With DFT (r2SCAN), we obtain for SiGe (F-43m) with Mn on 6.25% of the Si sites (1.5×10²¹ cm⁻³) (ordered alloy, periodic array of neutral dopants, at the undoped r2SCAN lattice, no spin-orbit coupling) (remark: not checked against measurements; its carriers are neither clearly free nor bound; the valence band edge is ill-defined) a theoretical mean energy of the majority-spin impurity band in the gap (above the valence band edge) of 0.26 eV, a theoretical bottom of the majority-spin impurity band in the gap (above the valence band edge) of -0.05 eV, a theoretical top of the majority-spin impurity band in the gap (above the valence band edge) of 0.78 eV, a filling of the majority-spin impurity band in the gap of 8 %, a share on Mn of the majority-spin impurity band in the gap of 22 % and a share on Mn's neighbors of the majority-spin impurity band in the gap of 33 %.
With LAK on r2SCAN geometries, we obtain for ZnO in the P63mc structure containing 5.9×10²⁰ thallium impurities per cubic centimeter on 1.39% of the zinc lattice positions (neutral dopants on a regular lattice, r2SCAN cell of the dopant-free crystal, SOC off) (remark: not checked against measurements; its carriers are neither clearly free nor bound) a theoretical mean energy of the majority-spin impurity band in the gap (above the valence band edge) of 1.38 eV, a theoretical bottom of the majority-spin impurity band in the gap (above the valence band edge) of 1.03 eV, a theoretical top of the majority-spin impurity band in the gap (above the valence band edge) of 1.47 eV, a filling of the majority-spin impurity band in the gap of 93 %, a share on Tl of the majority-spin impurity band in the gap of 30 % and a share on Tl's neighbors of the majority-spin impurity band in the gap of 41 %.
With DFT (r2SCAN), we obtain for α-Ga2O3 (R-3c) with a 6.25% Mo fraction on the Ga sublattice (2.6×10²¹ cm⁻³) (neutral dopants on a regular lattice, r2SCAN cell of the dopant-free crystal, SOC off) (remark: not checked against measurements) a theoretical mean energy of the majority-spin impurity band in the gap (above the valence band edge) of 2.82 eV, a theoretical bottom of the majority-spin impurity band in the gap (above the valence band edge) of 2.76 eV, a theoretical top of the majority-spin impurity band in the gap (above the valence band edge) of 2.95 eV, a filling of the majority-spin impurity band in the gap of 100 %, a share on Mo of the majority-spin impurity band in the gap of 79 % and a share on Mo's neighbors of the majority-spin impurity band in the gap of 13 %.
Calculations on Mo-substituted cubic SrTiO3 (Pm-3m) ([Mo] = 2.1×10²¹ cm⁻³, 12.5% of Ti sites) (neutral dopants on a regular lattice, r2SCAN cell of the dopant-free crystal, SOC off) with TASK on r2SCAN geometries (remark: not checked against measurements; its carriers are neither clearly free nor bound) yield a theoretical mean energy of the majority-spin impurity band in the gap (above the valence band edge) of 2.46 eV, a theoretical bottom of the majority-spin impurity band in the gap (above the valence band edge) of 1.95 eV, a theoretical top of the majority-spin impurity band in the gap (above the valence band edge) of 2.73 eV, a filling of the majority-spin impurity band in the gap of 67 %, a share on Mo of the majority-spin impurity band in the gap of 60 % and a share on Mo's neighbors of the majority-spin impurity band in the gap of 16 %.